Simulation summary

1. missing O atom near the interface of a Si4O5N2 film on Si(001), 0.8 Å into the amorphous Si4O5N2 from interface 1, total charge 0, reaction: among the atoms of Si-Si + H2, a step that breaks H-H and forms Si-H and Si-H: HISS (remark: one path at one site in one model; a more direct path may be much lower; not checked against measurements) forward barrier 0.73 eV, reverse barrier 3.24 eV